Simulation summary

formula & system & theory & remark & EA [eV] \\
\hline
chromium(III) oxide & (010)-oriented slab, ≈8-Å-thick layer & MS-B86bl & not the ground state & 3.03 \\
WC-type SeZr & (11$\bar{2}$0) face, slab thickness = 21.2 Å & r2SCAN meta-GGA & - & 3.33 \\